Simulation summary

Task: estimate the revTPSS result for rhombohedral ScInAlGaO$_6$ (R3) (remark: doubtful: it includes the strain energy of another functional's geometry).
Answer: mixing energy relative to ScInAl$_2$O$_6$ and ScInGa$_2$O$_6$ in the R3 structure 2.311 meV atom⁻¹